DFT results

r2SCAN+rVV10 predicts that orthorhombic CsNdCdTe3 (cesium neodymium cadmium telluride) [Cmcm] has a B0 of 21 GPa.

r²SCAN predicts that orthorhombic ErNi5B2 (erbium nickel boride) [Immm] has a B0 of 202 GPa.